{"formula": "Zn₂SnGeO₆", "sg": "Ima2", "xc": "DFT (PBEsol)", "remark": "doubtful: it includes the strain energy of another functional's geometry", "formation enthalpy [eV/atom]": -1.45}
{"formula": "antifluorite dilithium sulfide", "sg": "Fm3̄m", "case": "(110) slab, 10.1 Å film", "xc": "PET-MAD-S 1.6 (machine-learned potential)", "surface energy [J/m2]": 0.61}
{"formula": "GeSnO4", "sg": "Cmmm", "case": "(010) surface, 10.0 Å film", "xc": "r2SCAN meta-GGA", "average distance from each atom to its closest neighbor [angstrom]": 1.930, "distance between the top and bottom atomic planes of the slab [angstrom]": 9.014, "minimum distance between any two atoms [angstrom]": 1.844}
{"formula": "ordered Cd₀.₈Hg₀.₂Te", "sg": "Imm2", "xc": "DFT (PBEsol)", "unit-cell edge length a [angstrom]": 4.606, "unit-cell parameter b [angstrom]": 23.00, "c lattice constant [angstrom]": 6.500, "mass density [g/cm³]": 6.211, "average distance from each atom to its closest neighbor [angstrom]": 2.816, "minimum distance between any two atoms [angstrom]": 2.814}
{"formula": "Cu6Te2SSe3", "sg": "P3m1", "xc": "DFT (PBEsol)", "average DOS within approximately ±0.4 eV of the Fermi level [states/eV per atom]": 0.334}
{"formula": "C15 SrIr₂", "case": "Nᵢ⁰ defect, 24-atom cell, Sr-rich", "xc": "PET-OMat-S (machine-learned potential)", "energy of formation [eV]": 0.28}
{"formula": "NiAs-type SnCu", "sg": "P6₃/mmc", "case": "(101̄0) slab, 10.7 Å film", "xc": "r2SCAN meta-GGA", "WF [eV]": 4.48}
{"formula": "HfSnSSe₃", "sg": "P3m1", "case": "v_Hf⁰ defect, 24-atom cell, from the pure elements", "xc": "revTPSS", "remark": "doubtful: it includes the strain energy of another functional's geometry", "energy of formation [eV]": 7.15}
{"formula": "AlBN₂", "sg": "P3m1", "case": "(112̄0) slab, 7.1 Å film", "xc": "MACE-MPA-0 (machine-learned potential)", "surface energy [J/m2]": 0.48}
{"formula": "SnPtSSe₃", "sg": "P3m1", "xc": "PBE+D3(BJ)", "unit-cell edge length a [angstrom]": 3.769, "c lattice constant [angstrom]": 10.64}
{"formula": "silver(I) nitrite (AgNO₂)", "sg": "Imm2", "case": "2D form, 3 layers", "xc": "PBE0@PBE", "IP [eV]": 7.84}
{"formula": "VCrH", "sg": "Cm", "xc": "DFT (PBE)", "average DOS within approximately ±0.2 eV of the Fermi level [states/eV per atom]": 0.610, "average v_F [10⁵ m/s]": 2.763}
{"formula": "BaSrPt₂Sb₆", "sg": "Amm2", "xc": "DFT (PBEsol)", "remark": "doubtful: it includes the strain energy of another functional's geometry", "formation enthalpy [eV/atom]": -0.54}
{"formula": "CuAs₂", "sg": "Pnnm", "case": "(100) slab, 9.5 Å film", "xc": "DFT (PBE)", "WF [eV]": 4.18}
{"formula": "In₃P₂As", "sg": "I4̄m2", "xc": "DFT (PBE)", "second-order elastic constant C44 [GPa]": 38.67, "polycrystalline Poisson's ratio ν (Hill average)": 0.278, "Vickers hardness (empirical model) [GPa]": 4.459, "polycrystalline longitudinal sound velocity [km s⁻¹]": 4.437, "polycrystalline transverse sound velocity [km s⁻¹]": 2.459, "Debye temperature derived from elastic moduli [K]": 270.9}
{"formula": "GeSi3", "sg": "P3m1", "case": "neutral Ge vacancy, 36-atom cell", "xc": "r2SCAN meta-GGA", "remark": "doubtful", "M_tot per cell [μ_B]": 0.500, "largest atomic spin magnetic moment [μ_B]": 0.170}
{"formula": "Ta₂S₅", "sg": "Pmmn", "xc": "DFT (PBEsol)", "remark": "doubtful: the gap is so narrow that the bands may be inverted", "harmonic mean of the directional hole effective masses [m_0]": 0.848}
{"formula": "ordered Bi₂Te₀.₅Se₂.₅", "sg": "R3m", "xc": "GFN1-xTB (tight binding)", "average volume per atom [Å3/atom]": 26.4}
{"formula": "Ti2V2CN", "sg": "C2/m", "case": "(100) surface, 10.2 Å film", "xc": "optB88-vdW", "net magnetic moment μ [μB per atom]": 0.10}
{"formula": "WMoSi₂C₄", "sg": "P3m1", "case": "v_Si⁰ defect (site 2 of 2), 32-atom cell", "xc": "DFT-LDA", "average DOS within approximately ±0.4 eV of the Fermi level [states/eV per atom]": 0.427}
{"formula": "W₃MoSSe₇", "sg": "P3m1", "case": "Bi_W defect (site 3 of 3), 1 in 9", "xc": "DFT (PBE)", "remark": "doubtful", "M_tot per cell [μ_B]": 0.000, "largest atomic spin magnetic moment [μ_B]": 0.000}
{"formula": "Mn₆FeCu", "sg": "Pm3̄", "xc": "DFT (PBE)", "remark": "doubtful", "average DOS within approximately ±0.4 eV of the Fermi level [states/eV per atom]": 1.475}
{"formula": "CuPt-ordered Ga₀.₅Al₀.₅As", "sg": "R3m", "case": "(112̄0) slab, 4.0 Å film", "xc": "PET-OMAD-S (machine-learned potential)", "surface energy [J/m2]": 0.62}
{"formula": "ordered Ge₀.₇₅Si₀.₂₅", "sg": "Cm", "case": "v_Si⁰ defect (site 1 of 3), 36-atom cell", "xc": "HSEsol", "remark": "doubtful", "M_tot per cell [μ_B]": 0.000}
{"formula": "In6Ga6TeS2Se9", "sg": "P31m", "xc": "PET-OMAD-S+D3(BJ) (machine-learned potential)", "formation enthalpy [eV/atom]": -0.45}
{"formula": "Cs5ClBr4", "sg": "I4/m", "xc": "DFT (PBE)", "calculated smallest valence-to-conduction band gap at the same k-point [eV]": 4.606}
{"formula": "MoRuSi", "sg": "F4̄3m", "case": "(110) slab, 8.1 Å film", "xc": "DFT-LDA", "average DOS within approximately ±0.2 eV of the Fermi level [states/eV per atom]": 0.750}
{"formula": "Hg₂MgS₂Se", "sg": "I4̄m2", "case": "(100) slab, 6.3 Å film", "xc": "PW91", "CBM depth below vacuum [eV]": 4.37}
{"formula": "ReRu", "sg": "R-3m", "case": "(10-10) surface, 5.5 Å film", "xc": "vdW-DF-C09", "remark": "doubtful: it includes the strain energy of another functional's geometry", "surface energy [J/m2]": 3.76}
{"formula": "Ga₃P₂As", "sg": "I4̄m2", "xc": "PET-MAD-S 1.6 (machine-learned potential)", "average volume per atom [Å3/atom]": 21.1}
{"formula": "PtNiSi₂", "sg": "Pmc2₁", "case": "(010) slab, 11.5 Å film", "xc": "DFT-LDA", "average DOS within approximately ±0.2 eV of the Fermi level [states/eV per atom]": 0.490}
{"formula": "CdMnSeTe", "sg": "R3m", "case": "(112̄0) slab, 8.7 Å film", "xc": "PET-OMat-S (machine-learned potential)", "remark": "not the ground state", "surface energy [J/m2]": 0.21}